First-principles data

DFT-PBEsol run on RuZnAs in P4/nmm finished: elastic stiffness constant C33 = 256.4 GPa, elastic stiffness constant C44 = 41.18 GPa, orientationally averaged unscreened plasma frequency = 4.436 eV, bare in-plane plasma frequency ω_p,ab = 4.603 eV, Drude plasma frequency for light polarized along c = 4.082 eV, bulk resistivity × MFP, directional mean = 13.67 10⁻¹⁶ Ω m²
HSE12 run on AlInCuLiTe₄ in I4̄ finished: elastic stiffness constant C33 = 57.29 GPa, elastic stiffness constant C44 = 23.28 GPa, Γ-point frequency of the computational cell's topmost phonon branch = 353.4 1/cm, Cu₂InAlTe₄–Li₂InAlTe₄ mixing energy (I4̄ endmembers as reference) = 7.751 meV/atom, ν_H = 0.296, polycrystalline longitudinal sound velocity = 3.527 km/s
DFT-PBEsol run on MgTi₃Zr₃Se₂ in P6̄2m finished: elastic stiffness constant C33 = 170.9 GPa, elastic stiffness constant C44 = 72.23 GPa, ν_H = 0.299, polycrystalline longitudinal sound velocity = 5.677 km/s, shear sound speed (polycrystalline) = 3.042 km/s, Θ_D (elastic) = 386.7 K
DFT-PBEsol run on SnCsSbBr₆ in P312 finished: elastic stiffness constant C33 = 8.89 GPa, elastic stiffness constant C44 = 4.57 GPa, ν_H = 0.391, polycrystalline longitudinal sound velocity = 1.885 km/s, shear sound speed (polycrystalline) = 0.799 km/s, Θ_D (elastic) = 77.26 K
rVV10 run on TaSn₂Se₄Te₂ in P3m1 finished: elastic stiffness constant C33 = 39.77 GPa, elastic stiffness constant C44 = 7.64 GPa, ν_H = 0.311
DFT-PBEsol run on AlCuCa in P6̄2m finished: elastic stiffness constant C33 = 99.71 GPa, elastic stiffness constant C44 = 44.23 GPa, ν_H = 0.263, polycrystalline longitudinal sound velocity = 5.380 km/s, shear sound speed (polycrystalline) = 3.051 km/s, Θ_D (elastic) = 376.7 K
DFT-PBEsol run on Nb₂Mg₃O₈ in R3̄m finished: elastic stiffness constant C33 = 218.6 GPa, elastic stiffness constant C44 = 51.81 GPa, ν_H = 0.291, polycrystalline longitudinal sound velocity = 6.783 km/s, shear sound speed (polycrystalline) = 3.684 km/s, Θ_D (elastic) = 535.4 K
DFT-PBEsol run on MoSc₂B₆ in P6/mmm finished: elastic stiffness constant C33 = 400.3 GPa, elastic stiffness constant C44 = 244.6 GPa, ν_H = 0.135, polycrystalline longitudinal sound velocity = 10.48 km/s, shear sound speed (polycrystalline) = 6.808 km/s, Θ_D (elastic) = 1062 K
DFT-HSE06 run on Sn₂Zn₂CaBa in P3̄m1 finished: elastic stiffness constant C33 = 41.46 GPa, elastic stiffness constant C44 = 31.37 GPa, ν_H = 0.186, polycrystalline longitudinal sound velocity = 3.900 km/s, shear sound speed (polycrystalline) = 2.421 km/s, Θ_D (elastic) = 261.0 K
DFT-PBEsol run on Fe4HfSi3 in P4/mmm finished: elastic stiffness constant C33 = 397.2 GPa, elastic stiffness constant C44 = 122.5 GPa, ν_H = 0.276, polycrystalline longitudinal sound velocity = 6.825 km/s, shear sound speed (polycrystalline) = 3.798 km/s, Θ_D (elastic) = 560.5 K
DFT (LDA) run on ZrSnCl₆ in R3̄ finished: elastic stiffness constant C33 = 40.38 GPa, elastic stiffness constant C44 = 18.02 GPa, ν_H = 0.299, polycrystalline longitudinal sound velocity = 3.532 km/s, shear sound speed (polycrystalline) = 1.890 km/s, Θ_D (elastic) = 214.1 K
DFT-PBEsol run on V₄C₂SSe in P6̄m2 finished: elastic stiffness constant C33 = 337.6 GPa, elastic stiffness constant C44 = 118.3 GPa, ν_H = 0.277, polycrystalline longitudinal sound velocity = 7.559 km/s, shear sound speed (polycrystalline) = 4.199 km/s, Θ_D (elastic) = 619.3 K
DFT-PBEsol run on In₃PdIrTi₃ in P6̄ finished: elastic stiffness constant C33 = 200.5 GPa, elastic stiffness constant C44 = 70.31 GPa, ν_H = 0.296, polycrystalline longitudinal sound velocity = 4.834 km/s, shear sound speed (polycrystalline) = 2.602 km/s, Θ_D (elastic) = 333.0 K
DFT-HSE06 run on ZnTi₄ in I4/mmm (remark: doubtful: it relaxed to a cell whose proportions differ from the given one's by over 8%) finished: elastic stiffness constant C33 = 147.2 GPa, elastic stiffness constant C44 = 126.6 GPa, ν_H = 0.263, polycrystalline longitudinal sound velocity = 6.463 km/s, shear sound speed (polycrystalline) = 3.667 km/s, Θ_D (elastic) = 475.2 K
DFT-PBEsol run on ZrOSe in P4/nmm finished: elastic stiffness constant C33 = 237.4 GPa, elastic stiffness constant C44 = 97.06 GPa, ν_H = 0.272, polycrystalline longitudinal sound velocity = 6.247 km/s, shear sound speed (polycrystalline) = 3.495 km/s, Θ_D (elastic) = 473.6 K
DFT-PBEsol run on BaMg3C4N8 in R-3m finished: elastic stiffness constant C33 = 248.8 GPa, elastic stiffness constant C44 = 8.77 GPa, Γ-point frequency of the computational cell's topmost phonon branch = 2096 1/cm, ν_H = 0.363
DFT-r2SCAN run on Cd₂SeTe in I4̄2d finished: elastic stiffness constant C33 = 57.55 GPa, elastic stiffness constant C44 = 21.46 GPa, ν_H = 0.355, polycrystalline longitudinal sound velocity = 3.422 km/s, shear sound speed (polycrystalline) = 1.622 km/s, Θ_D (elastic) = 171.2 K
DFT-PBEsol run on K₆S₂Se in I4/mmm finished: elastic stiffness constant C33 = 34.39 GPa, elastic stiffness constant C44 = 8.52 GPa, ν_H = 0.286, polycrystalline longitudinal sound velocity = 3.958 km/s, shear sound speed (polycrystalline) = 2.167 km/s, Θ_D (elastic) = 221.5 K
DFT-HSE06 run on ZnNiCaSi₂ in I4̄m2 finished: elastic stiffness constant C33 = 196.3 GPa, elastic stiffness constant C44 = 66.49 GPa, ν_H = 0.245, polycrystalline longitudinal sound velocity = 6.265 km/s, shear sound speed (polycrystalline) = 3.640 km/s, Θ_D (elastic) = 474.3 K
DFT-PBEsol run on YAu4Sn in P6/mmm finished: elastic stiffness constant C33 = 123.5 GPa, elastic stiffness constant C44 = 12.16 GPa, ν_H = 0.429, polycrystalline longitudinal sound velocity = 3.084 km/s, shear sound speed (polycrystalline) = 1.090 km/s, Θ_D (elastic) = 135.7 K
DFT-PBEsol run on GaTiHfC in P3̄m1 finished: elastic stiffness constant C33 = 266.9 GPa, elastic stiffness constant C44 = 104.7 GPa, ν_H = 0.200, polycrystalline longitudinal sound velocity = 5.822 km/s, shear sound speed (polycrystalline) = 3.567 km/s, Θ_D (elastic) = 478.7 K
DFT-PBEsol run on Ti2WSi2 in P4/mbm finished: elastic stiffness constant C33 = 252.1 GPa, elastic stiffness constant C44 = 145.2 GPa, ν_H = 0.231, polycrystalline longitudinal sound velocity = 6.835 km/s, shear sound speed (polycrystalline) = 4.040 km/s, Θ_D (elastic) = 547.5 K
DFT-PBEsol run on SnAl₄Co₅ in P4/mmm finished: elastic stiffness constant C33 = 281.5 GPa, elastic stiffness constant C44 = 100.4 GPa, ν_H = 0.277, polycrystalline longitudinal sound velocity = 6.609 km/s, shear sound speed (polycrystalline) = 3.673 km/s, Θ_D (elastic) = 532.8 K
DFT-PBEsol run on RhMgKCl₆ in P312 finished: elastic stiffness constant C33 = 21.06 GPa, elastic stiffness constant C44 = 7.58 GPa, ν_H = 0.297, polycrystalline longitudinal sound velocity = 3.494 km/s, shear sound speed (polycrystalline) = 1.877 km/s, Θ_D (elastic) = 210.2 K
DFT-PBEsol run on IrRuSrSe₆ in P312 finished: elastic stiffness constant C33 = 69.99 GPa, elastic stiffness constant C44 = 31.84 GPa, ν_H = 0.342, polycrystalline longitudinal sound velocity = 3.952 km/s, shear sound speed (polycrystalline) = 1.939 km/s, Θ_D (elastic) = 229.3 K
DFT-PBEsol run on PtCoSi₄ in P4/mmm finished: elastic stiffness constant C33 = 249.9 GPa, elastic stiffness constant C44 = 64.39 GPa, orientationally averaged unscreened plasma frequency = 5.031 eV, bare in-plane plasma frequency ω_p,ab = 5.261 eV, Drude plasma frequency for light polarized along c = 4.537 eV, bulk resistivity × MFP, directional mean = 16.41 10⁻¹⁶ Ω m²
DFT-HSE06 run on Ta3MoN4 in P-6m2 finished: elastic stiffness constant C33 = 869.7 GPa, elastic stiffness constant C44 = 211.6 GPa, ν_H = 0.241, polycrystalline longitudinal sound velocity = 7.065 km/s, shear sound speed (polycrystalline) = 4.128 km/s, Θ_D (elastic) = 623.0 K
DFT-PBEsol run on CaTlO6Cl in P312 finished: elastic stiffness constant C33 = 109.0 GPa, elastic stiffness constant C44 = 25.60 GPa, ν_H = 0.340, polycrystalline longitudinal sound velocity = 4.985 km/s, shear sound speed (polycrystalline) = 2.456 km/s, Θ_D (elastic) = 352.7 K
DFT-PBEsol run on In₃NPSb in P3m1 finished: elastic stiffness constant C33 = 118.4 GPa, elastic stiffness constant C44 = 17.86 GPa, orientationally averaged unscreened plasma frequency = 2.311 eV, bare in-plane plasma frequency ω_p,ab = 2.678 eV, bulk resistivity × MFP, directional mean = 56.27 10⁻¹⁶ Ω m², basal-plane resistivity scaling figure of merit (ρ_0λ) = 43.99 10⁻¹⁶ Ω m²
DFT-PBEsol run on CaPb4Se5 in I4/m finished: elastic stiffness constant C33 = 134.9 GPa, elastic stiffness constant C44 = 17.29 GPa, Γ-point frequency of the computational cell's topmost phonon branch = 175.4 1/cm, ν_H = 0.268, polycrystalline longitudinal sound velocity = 3.505 km/s, shear sound speed (polycrystalline) = 1.973 km/s
DFT-PBEsol run on Al₂AsSb in P3m1 finished: elastic stiffness constant C33 = 126.4 GPa, elastic stiffness constant C44 = 25.68 GPa, ν_H = 0.277, estimated Vickers hardness (empirical correlation) = 4.817 GPa, polycrystalline longitudinal sound velocity = 5.082 km/s, shear sound speed (polycrystalline) = 2.824 km/s
DFT-PBEsol run on Zn₂Pt₃W in P4/mmm finished: elastic stiffness constant C33 = 304.6 GPa, elastic stiffness constant C44 = 96.59 GPa, ν_H = 0.312, polycrystalline longitudinal sound velocity = 4.549 km/s, shear sound speed (polycrystalline) = 2.379 km/s, Θ_D (elastic) = 325.8 K